First-principles data

formula, space group, case, method, cubic anharmonicity of the forces at classical thermal amplitudes as a percentage of the harmonic term, percentage of the inverse lifetime of heat-carrying phonons due to four-phonon collisions, wave-like tunneling share of κL in percent
Dy₃GaO₆, "Cmc2₁, #36", at 600 K, DFT-r2SCAN, 22, 10, 17